| Compound | Symmetry | Case | Functional | Remark | Formation energy E_f [eV] |
|---|---|---|---|---|---|
| monoclinic ZrScLa₂As₄ | P2/m | neutral missing Zr atom, 32-atom supercell, referenced to the pure elements | HSE06 | doubtful: it includes the strain energy of another functional's geometry | 4.9 |
| tetragonal AlCu₂Ti₃ | P4/mmm | neutral H interstitial, 24-atom supercell, referenced to the pure elements | PBEsol | - | -0.4 |
| In5Ga2P4As3 | Cm | neutral In vacancy (site 2 of 5), 42-atom cell, from the pure elements | LDA | doubtful: it includes the strain energy of another functional's geometry | 3.7 |
| Au5Cu4Al | P4/mmm | neutral Cu vacancy (next to 8 Au and 6 Cu), 40-atom cell, from the pure elements | optPBE-vdW | doubtful: it includes the strain energy of another functional's geometry | 0.3 |
| trigonal MoSTe | P3m1 | neutral Mo on the Te site (site 1 of 3), 36-atom supercell, referenced to the pure elements | r2SCAN+rVV10 | - | 3.9 |
| monoclinic Zn₃Pd₂Sr₂ | C2/m | neutral Pd on the Zn site (4-fold site), 28-atom supercell, referenced to the pure elements | PBEsol | - | 0.0 |
| NaAg3S2 | Fd-3m | neutral Ag-on-Na antisite, 24-atom cell, from the pure elements | rev-vdW-DF2 | doubtful: it includes the strain energy of another functional's geometry | 2.1 |
| tetragonal Co₂IrNb | P4/mmm | neutral missing Nb atom, 32-atom supercell, referenced to the pure elements | BLYP | doubtful: it includes the strain energy of another functional's geometry | 2.7 |
| monoclinic Sn₂Cd₂AsSb₃ | C2 | neutral Cd on the As site, 32-atom supercell, referenced to the pure elements | PBEsol | - | 1.1 |
| Zn4SeTe3 | P-43m | neutral Te interstitial, 32-atom cell, from the pure elements | r2SCAN+D3(BJ)-ATM+SOC | doubtful: it includes the strain energy of another functional's geometry | 2.3 |
| monoclinic Zn₃Cd₂S₃Se₂ | Cm | neutral missing S atom (next to 4 Zn), 30-atom supercell, referenced to the pure elements | r2SCAN+rVV10 | doubtful: it includes the strain energy of another functional's geometry | 4.0 |
| PtCoSe₄ | - | neutral missing Co atom in a sheet, 36-atom supercell, referenced to the pure elements | rev-vdW-DF2 | doubtful: it includes the strain energy of another functional's geometry | 2.3 |
| trigonal Ti₅ZrC₆ | P-3m1 | neutral missing Ti atom (site 2 of 3), 48-atom supercell, referenced to the pure elements | LDA | doubtful: it includes the strain energy of another functional's geometry | 9.8 |
| trigonal Pt₄TiS₄Se₆ | P3m1 | neutral Pt on the Se site (site 3 of 6), 45-atom supercell, referenced to the pure elements | SevenNet-0 (machine-learned potential) | doubtful: it includes the strain energy of another functional's geometry | 0.9 |
| ZrTiGe2O8 | Cm | neutral Ge vacancy (6-fold site), 36-atom cell, from the pure elements | LDA | doubtful: it includes the strain energy of another functional's geometry | 11.9 |
| orthorhombic AuPt₅Mg₂ | Pbam | neutral missing Au atom, 32-atom supercell, referenced to the pure elements | PET-OMAD-S (machine-learned potential) | - | 1.4 |